* bare Mo(110) surface, band of the C-H stretch of CH3 bonded to three Mo (one mode per cell) at the reacting site before the step Me* → CH2* + H* (earlier: Me is adsorbed alone), 1.1 nm² surface cell: r²SCAN+rVV10 (remark: such values missed their lab check in r2SCAN+rVV10) harmonic normal-mode frequency 2888 cm-1, anharmonic frequency (Morse estimate) 2734 cm-1, harmonic vibrational frequency upon H-to-D isotopic substitution 2125 cm-1
* a-SiO2 (4.1 OH/nm²), band of the C-C stretch of CH bonded to two C and Hf (the lower in wavenumber of 2 such; one mode per cell) at the reacting site before the step O-H* + O-Hf(C5H5)(NMe2)2* → (O)2Hf(C5H5)(NMe2)* + HNMe2 (earlier: HfCp(NMe2)3 binds at O-H and loses NMe2 as HNMe2), 1.5 nm² surface cell: DFT-PBEsol (remark: such values missed their lab check in r2SCAN+rVV10; one small patch, and a learned potential made the glass) harmonic normal-mode frequency 1135 cm-1
* O1 Zn1, Al(Zn)–Cu(Zn), charge +1, Cs symmetry, local vibrational mode: the highest of 7, mainly a stretch of O-Al: PBEsol at r²SCAN's lattice (remark: its lab check passed, but had no case like this) mode frequency (harmonic) 694 cm-1
* β-Si3N4(0001) surface terminated with 6.0 NH2 and 6.0 NH per nm², loss peak (mostly the N-H stretch of weakly hydrogen-bonded NH bonded to two Si) in the infrared difference spectrum (after less before, reacting groups only, field normal to the surface, 20 cm-1 line width) of the step N-HfCl3* + N2H4 → N-HfCl2(NHNH2)* + HCl (earlier: HfCl4 binds at N-H and loses Cl as HCl), 1.5 nm² surface cell: r²SCAN+rVV10 (remark: such values missed their lab check in r2SCAN+rVV10; the product may have lower forms) harmonic normal-mode frequency 3371 cm-1
* bare Ru(0001), band of the umbrella of CH3 bonded to Ga (2 modes per cell) at the reacting site after the step GaMe3 → GaMe2* + Me*, 1.0 nm² cell: rev-vdW-DF2 (remark: such values missed their lab check in r2SCAN+rVV10; the product may have lower forms) harmonic vibrational frequency (intensity-weighted average) 1137 cm-1
* a-InGaZnO4 (6.9 OH/nm²), band of the O-H stretch of OH bonded to Ga (one mode per cell) at the reacting site before the step O-H* + O-Si(SiCl3)Cl2* → (O)2Si(SiCl3)Cl* + HCl (earlier: Si2Cl6 binds at O-H and loses Cl as HCl; SiCl3 = trichlorosilyl), 1.2 nm² surface cell: DFT-PBEsol (remark: such values missed their lab check in r2SCAN+rVV10; one small patch, and a learned potential made the glass) harmonic normal-mode frequency 3694 cm-1
* Hf1 O4 Zr1 in #7, N(O)–Y(Hf), polar orthorhombic phase, Hf and Zr in alternate (001) planes, charge +2, at a 3-fold site of O, C1 symmetry, local vibrational mode: the only one: HSE06 at r²SCAN's lattice (remark: its lab check passed, but had no case like this) mode frequency (harmonic) 999 cm-1
* otherwise H-terminated Si(110), band of the symmetric Ge-Cl stretch of Cl bonded to Ge (mixed with the Ge-Si stretch of Si bonded to Ge and three Si; motion of the slab's own bonds; one mode per cell) at the reacting site after the step GeCl4(g) → GeCl3* + Cl* (at two bonded surface atoms (bare Si and bare Si)), 1.3 nm² surface cell: rev-vdW-DF2 (remark: the product may have lower forms; less sure, as it couples to atoms that were held) harmonic normal-mode frequency 393 cm-1